First-principles data

Q: What does r2SCAN on r2SCAN+rVV10 geometries give for an m-Hf0.5Zr0.5O2 (-111) slab in vacuum (P21/c, 6 cation layers) (Hf and Zr in alternate planes, bare, doped with 1 Ta for Hf and 1 N for O per 44 Å² cell, dopants in the outermost cation layer) (remark: the same calculation in r2SCAN+rVV10 missed its lab check)?
A: The E_seg relative to the middle of the film (negative means favorable) is -0.441 eV per Ta.

Task: estimate the one-shot HSE06 on r2SCAN+rVV10 orbitals and geometries result for a freestanding ZrO2 membrane with (101) faces and 6 cation layers, derived from the tetragonal P42/nmc polymorph (indexed on a 3.6 × 3.6 × 5.2 Å cell, clean, co-doped with 1 Ta for Zr and 1 N for O per 45 Å² cell in the second cation layer) (remark: the same calculation in r2SCAN+rVV10 missed its lab check).
Answer: E_seg relative to the middle of the film (negative means favorable) -0.316 eV per Ta